Task: estimate the GFN1-xTB (tight binding) result for Se$_8$TaW$_3$ in Imm2.
Answer: density of states within about 0.4 eV of the Fermi level 0.353 states/eV per atom

Q: What does HISS give for neutral $\mathrm{V_{Pd}}$ (site 2 of 2) in InNb$_{12}$Pd$_3$ in Pmmm (32 atoms per supercell)?
A: The density of states within about 0.4 eV of the Fermi level is 0.778 states/eV per atom.